First-principles data

We ran r²SCAN+rVV10 on C$_{4}$H$_{4}$ON$_{2}$S (No. 2) and found that its specific heat c$_{v}$ at 298 K is 0.934 J g⁻¹ K⁻¹.
We ran r²SCAN+rVV10 on KCuS (No. 62) and found that its specific heat c$_{v}$ at 298 K is 0.517 J g⁻¹ K⁻¹.
When Cs$_{7}$Cd$_{3}$Br$_{13}$ (No. 140) is calculated with r²SCAN+rVV10, the specific heat c$_{v}$ at 298 K is 0.245 J g⁻¹ K⁻¹.
We ran r²SCAN+U on Cs$_{2}$NiF$_{6}$ (No. 225) and found that its specific heat c$_{v}$ at 298 K is 0.429 J g⁻¹ K⁻¹.
When C6H6N4S2 (P21/c) is calculated with r²SCAN+rVV10, the specific heat c$_{v}$ at 298 K is 0.999 J g⁻¹ K⁻¹.
We ran r²SCAN+rVV10 on rocksalt PbTe (No. 225) and found that its specific heat c$_{v}$ at 298 K is 0.147 J g⁻¹ K⁻¹.
We ran r²SCAN+rVV10 on ZnBeTe$_{2}$ (No. 8) and found that its specific heat c$_{v}$ at 298 K is 0.273 J g⁻¹ K⁻¹.
We ran r2SCAN on zircon-type SmAsO$_{4}$ and found that its specific heat c$_{v}$ at 298 K is 0.383 J g⁻¹ K⁻¹.
We ran r2SCAN on Sr$_{4}$BiO$_{7}$ (No. 4) and found that its specific heat c$_{v}$ at 298 K is 0.384 J g⁻¹ K⁻¹.
We ran r2SCAN on CaMg$_{2}$WN$_{4}$ (No. 31) and found that its specific heat c$_{v}$ at 298 K is 0.441 J g⁻¹ K⁻¹.
We ran r²SCAN+U on Co$_{2}$(AsO$_{4}$)Cl (No. 11) and found that its specific heat c$_{v}$ at 298 K is 0.532 J g⁻¹ K⁻¹.
We ran r²SCAN+rVV10 on Mg5MnSb4 (P3m1) and found that its specific heat c$_{v}$ at 298 K is 0.357 J g⁻¹ K⁻¹.